Compound & Method & Remark & Reaction threshold energy from thermochemistry at 0 K [eV] \\
\hline
gas-phase electron-impact dissociative ionization e + Ru(CO)2(N2) → Ru(CO)(N2)⁺ + CO + 2e & B2GP-PLYP-D3(BJ)//ωB97X-D3(BJ) & not checked against measurements & 9.67 \\